Computed values

With rev-vdW-DF2, we obtain for atomic N coadsorbed with 9.8 preadsorbed NH per nm² on Ru(0001) (periodic surface cell of 1.02 square nanometres) a nearest surface Ru distance from adsorbate N of 1.96 Å.